crystal	space group	theory	result
CeNi5	P6/mmm	r²SCAN	avg. Bader vol. (Ce) 18.1 Å^3; avg. Bader vol. (Ni) 12.4 Å^3
TiFe6Al	P4/mmm	r²SCAN	avg. Bader vol. (Ti) 9.7 Å^3; avg. Bader vol. (Fe) 13.7 Å^3; avg. Bader vol. (Al) 7.2 Å^3
Zr2CuAl3	Cm	r²SCAN	avg. Bader vol. (Zr) 16.1 Å^3; avg. Bader vol. (Cu) 21.3 Å^3; avg. Bader vol. (Al) 16.9 Å^3
kyanite (Al2SiO5)	-	r²SCAN	avg. Bader vol. (Al) 3.2 Å^3; avg. Bader vol. (Si) 2.8 Å^3; avg. Bader vol. (O) 12.9 Å^3
Ba5AsI5	C2/m	r2SCAN+rVV10	avg. Bader vol. (Ba) 30.9 Å^3; avg. Bader vol. (As) 49.9 Å^3; avg. Bader vol. (I) 54.7 Å^3
Mg6Ag5Al	Immm	r²SCAN	avg. Bader vol. (Mg) 6.3 Å^3; avg. Bader vol. (Ag) 30.2 Å^3; avg. Bader vol. (Al) 29.3 Å^3
HfFe4Zn	F-43m	r²SCAN	avg. Bader vol. (Hf) 13.8 Å^3; avg. Bader vol. (Fe) 13.4 Å^3; avg. Bader vol. (Zn) 14.1 Å^3
NaZrVO5	C2/c	r²SCAN	avg. Bader vol. (Na) 9.3 Å^3; avg. Bader vol. (Zr) 10.2 Å^3; avg. Bader vol. (V) 7.5 Å^3; avg. Bader vol. (O) 16.9 Å^3
Zr6Al2S	P2_1/c	r²SCAN	avg. Bader vol. (Zr) 19.8 Å^3; avg. Bader vol. (Al) 25.4 Å^3; avg. Bader vol. (S) 20.6 Å^3
Ta3Ni2Si	Fd-3m	r²SCAN	avg. Bader vol. (Ta) 16.2 Å^3; avg. Bader vol. (Ni) 12.3 Å^3; avg. Bader vol. (Si) 12.7 Å^3
LaMgBi2	P4/mmm	r2SCAN+rVV10	avg. Bader vol. (La) 24.1 Å^3; avg. Bader vol. (Mg) 11.5 Å^3; avg. Bader vol. (Bi) 40.6 Å^3
Mg2AgGa2	P4/mbm	r²SCAN	avg. Bader vol. (Mg) 7.0 Å^3; avg. Bader vol. (Ag) 26.2 Å^3; avg. Bader vol. (Ga) 26.8 Å^3
MgGa6Al2	C2/c	r²SCAN	avg. Bader vol. (Mg) 7.5 Å^3; avg. Bader vol. (Ga) 21.8 Å^3; avg. Bader vol. (Al) 12.7 Å^3
Mg2Zn17	R-3m	r²SCAN	avg. Bader vol. (Mg) 7.2 Å^3; avg. Bader vol. (Zn) 16.2 Å^3
pseudowollastonite-type SrGeO3	C2/c	r²SCAN	avg. Bader vol. (Sr) 17.2 Å^3; avg. Bader vol. (Ge) 8.8 Å^3; avg. Bader vol. (O) 17.6 Å^3
KAgPuBr6	P-31c	r2SCAN+U	avg. Bader vol. (K) 23.0 Å^3; avg. Bader vol. (Ag) 20.3 Å^3; avg. Bader vol. (Pu) 19.4 Å^3; avg. Bader vol. (Br) 41.7 Å^3
AgCoF5	C2/m	r2SCAN+U	avg. Bader vol. (Ag) 16.1 Å^3; avg. Bader vol. (Co) 7.1 Å^3; avg. Bader vol. (F) 14.9 Å^3
PbTmCuSe3	Pnma	r²SCAN	avg. Bader vol. (Pb) 24.6 Å^3; avg. Bader vol. (Tm) 14.9 Å^3; avg. Bader vol. (Cu) 14.0 Å^3; avg. Bader vol. (Se) 29.7 Å^3
ScRh6Si4	P-6m2	r²SCAN	avg. Bader vol. (Sc) 11.1 Å^3; avg. Bader vol. (Rh) 16.8 Å^3; avg. Bader vol. (Si) 10.6 Å^3
Y3Si5ON9	Pbcm	r²SCAN	avg. Bader vol. (Y) 13.0 Å^3; avg. Bader vol. (Si) 3.1 Å^3; avg. Bader vol. (O) 14.9 Å^3; avg. Bader vol. (N) 16.1 Å^3
LaAgCd	P-6m2	r²SCAN	avg. Bader vol. (La) 24.3 Å^3; avg. Bader vol. (Ag) 26.1 Å^3; avg. Bader vol. (Cd) 26.1 Å^3
BiUTe	P4/nmm	r2SCAN+rVV10	avg. Bader vol. (Bi) 31.2 Å^3; avg. Bader vol. (U) 23.6 Å^3; avg. Bader vol. (Te) 36.9 Å^3
CsCoCl3·2H2O	Pcca	r2SCAN+U	avg. Bader vol. (Cs) 37.3 Å^3; avg. Bader vol. (Co) 10.3 Å^3; avg. Bader vol. (O) 17.6 Å^3; avg. Bader vol. (H) 2.1 Å^3; avg. Bader vol. (Cl) 30.5 Å^3
NH4CoPO4·H2O	Pnma	r2SCAN+U+rVV10	avg. Bader vol. (N) 16.4 Å^3; avg. Bader vol. (H) 2.2 Å^3; avg. Bader vol. (Co) 9.3 Å^3; avg. Bader vol. (P) 2.8 Å^3; avg. Bader vol. (O) 14.8 Å^3
Y2CoIr3Ge4	P-4m2	r²SCAN	avg. Bader vol. (Y) 15.1 Å^3; avg. Bader vol. (Co) 14.1 Å^3; avg. Bader vol. (Ir) 23.1 Å^3; avg. Bader vol. (Ge) 15.1 Å^3
Sc4Ru2PtIn	R-3m	r²SCAN	avg. Bader vol. (Sc) 10.5 Å^3; avg. Bader vol. (Ru) 25.3 Å^3; avg. Bader vol. (Pt) 26.4 Å^3; avg. Bader vol. (In) 24.0 Å^3
LaIn2AlS6	C2/c	r2SCAN+rVV10	avg. Bader vol. (La) 21.2 Å^3; avg. Bader vol. (In) 18.8 Å^3; avg. Bader vol. (Al) 5.4 Å^3; avg. Bader vol. (S) 30.9 Å^3
La2Ni3Si2	C2/m	r²SCAN	avg. Bader vol. (La) 22.7 Å^3; avg. Bader vol. (Ni) 15.5 Å^3; avg. Bader vol. (Si) 16.5 Å^3
HfGa3	I4/mmm	r²SCAN	avg. Bader vol. (Hf) 14.8 Å^3; avg. Bader vol. (Ga) 17.3 Å^3
LaIrPdGe2	P4/nmm	r²SCAN	avg. Bader vol. (La) 20.9 Å^3; avg. Bader vol. (Ir) 21.2 Å^3; avg. Bader vol. (Pd) 20.2 Å^3; avg. Bader vol. (Ge) 16.3 Å^3
Na2AuZn3	R-3m	r²SCAN	avg. Bader vol. (Na) 9.1 Å^3; avg. Bader vol. (Au) 29.7 Å^3; avg. Bader vol. (Zn) 20.6 Å^3
LaNiPdGa	P-3m1	r²SCAN	avg. Bader vol. (La) 22.6 Å^3; avg. Bader vol. (Ni) 16.4 Å^3; avg. Bader vol. (Pd) 21.6 Å^3; avg. Bader vol. (Ga) 17.5 Å^3